DFT results

TiNbRu2 [P4/mmm], (110) surface, 4.3 Å film by r2SCAN (remark: doubtful: it includes the strain energy of another functional's geometry) → surface energy per unit area 2.3 J m⁻²
ordered Sn0.5Ge0.5Te(010) [Cm], 6.4 Å film by r2SCAN (remark: doubtful: it includes the strain energy of another functional's geometry) → surface energy per unit area 0.3 J m⁻²
niobium arsenide NbAs2 [C2/m], (010) facet, 6.8 Å film by PBE → surface energy per unit area 1.5 J m⁻²
titanium molybdenum nitride TiMoN [I-4m2], (100) facet, 8.5 Å film by r2SCAN (remark: doubtful: it includes the strain energy of another functional's geometry) → surface energy per unit area 2.0 J m⁻²